* Hg₆S₅Se [P3m1, trigonal]: PET-MAD-S 1.6 (machine-learned potential) energy of formation -0.23 eV/atom
* scandium indium aluminum nitride (ScInAl₂N₄) [P2/m, monoclinic]: PET-OMAD-S (machine-learned potential) energy of formation -1.07 eV/atom